Task: estimate the r2SCAN ΔSCF on r2SCAN+rVV10 geometries result for a surface Ru atom (bonded to 2 H and 9 Ru, and to O of the adsorbate; level with the adsorbate-free surface's top heavy atom; one of 3 alike) beside reacted butanal (turned into C4H9O (with H from the slab, on Ru)) on Ru(0001) with 1 ML of H in fcc sites (coverage 0.99 per nm²) (remark: its lab check passed, but had no case like this; other products may be lower).
Answer: Ru 3d5/2 binding energy (referenced to the Fermi level, calibrated to one measured line) 279.98 eV, ΔEB(Ru 3d5/2) relative to the substrate line -0.01 eV, initial-state Ru 3d5/2 chemical shift referenced to the substrate signal 0.05 eV and final-state contribution to the Ru 3d5/2 core-level shift relative to the substrate peak -0.06 eV

Task: estimate the RPBE ΔSCF on r2SCAN+rVV10 geometries result for a surface Ru atom (bonded to 6 Al and 4 Ru, and to S and O of the adsorbate; 0.1 Å above the adsorbate-free surface's top heavy atom) beside reacted SOCl2 (split into OS (on Al and Ru) and 2 × Cl (on Al and Ru)) on clean (110)-oriented RuAl surface (coverage 1.00 per nm²) (remark: its lab check passed, but had no case like this; its calibration, in a metal, may not carry over; other products may be lower).
Answer: Ru 3d5/2 binding energy (referenced to the Fermi level, calibrated to one measured line) 279.06 eV